Simulation summary

| Crystal | Symmetry | System | Functional | Remark | Result |
|---|---|---|---|---|---|
| MgZnO2 | P-4m2 | at 5 GPa | DFT-PBEsol | - | volume 11 Å^3/atom |
| Sn2AgTe3 | Immm | +3% [010] uniaxial strain, lateral dimensions fixed | r2SCAN+rVV10 | - | calculated bandgap 0.0 eV |
| SrSiAsP | I212121 | - | HISS | - | CBM effective mass 0.39 mₑ |
| MnFeO3 | R3 | - | DFT-r2SCAN | - | GH 76.12 GPa; VRH Young's modulus 202.2 GPa; elastic constant C11 312.1 GPa; elastic constant C12 159.7 GPa; elastic constant C13 132.6 GPa; elastic constant C33 292.3 GPa |
| Ge3Pb5 | R3m | - | DFT-r2SCAN | - | lowest optical phonon frequency at Γ (imaginary shown as negative) 15.61 1/cm |
| Ta2W2CN3 | P3m1 | - | MACE-MPA-0 (machine-learned potential) | - | E_f -0.5 eV atom⁻¹ |
| Hf3W2 | R-3m | - | PET-OMAD-S (machine-learned potential) | without LO-TO splitting | maximum zone-center phonon frequency (no LO-TO splitting) 173 1/cm |
| Ni4CoFe | Pmm2 | - | DFT-PBEsol | - | DOS within ~0.4 eV of EF 1.130 states/eV per atom; spin polarisation in the vicinity of the Fermi level -54.28 %; largest on-site spin moment 2.623 μB |
| Mg2Te3O | P2_1 | - | r2SCAN-L | - | volume 28 Å^3/atom |
| PtVS3Te | P3m1 | cell parameters taken from SnPtS3Te | rVV10 | - | DOS within ~0.2 eV of EF 0.458 states/eV per atom; spin polarisation in the vicinity of the Fermi level 82.02 %; largest on-site spin moment 1.352 μB |
| GdSiO | C2/m | +1% uniaxial strain along [11-20] | DFT-r2SCAN | - | volume 18 Å^3/atom |
| CaNa2O2 | P-3m1 | - | DFT-HSE06 | - | calculated bandgap 4.3 eV |
| InRh2Mg | P4/mmm | - | DFT-PBEsol | - | lowest optical phonon frequency at Γ (imaginary shown as negative) 95.25 1/cm; basal-plane ρe-ph at 300 K 4.275 μΩ·cm; phonon contribution to the c-axis resistivity at 300 K 4.293 μΩ·cm; electron-phonon mass enhancement parameter λ 0.104; electron mean free path at 300 K 31.50 nm |
| BaSrTe2 | R3m | - | AFQMC | - | cohesive energy Ec 4.061 eV atom⁻¹ |
| Cd2CaCs2S4 | C2/m | uniaxially strained by +2.4% along [100] | DFT-PBEsol | - | lowest optical phonon frequency at Γ (imaginary shown as negative) 40.86 1/cm; average high-frequency dielectric constant 4.778; static refractive index n(0) averaged over directions 2.186 |
| VNb3Ta2AsP5 | Cm | - | DFT-PBEsol | - | volume 15 Å^3/atom |